When an unsupported (100) nanosheet comprising 8 cationic layers of t-Hf₀.₅Zr₀.₅O₂ (P42/nmc) (indices based on a 3.6 × 3.6 × 5.2 Å unit cell, alternating Hf/Zr layers, 1 extra O (peroxo) per 37 Å² on each side) is calculated with r²SCAN+rVV10 (remark: not checked against measurements; it may have no barrier to the lower form; only metastable), the tensile surface stress along the 5.18 Å in-plane lattice vector (compression negative) is -0.15 N/m, the surface stress component perpendicular to the 5.18 Å axis (positive in tension) is 5.03 N/m and the magnitude of the surface shear stress along the 5.18 Å cell edge is 0.04 N/m.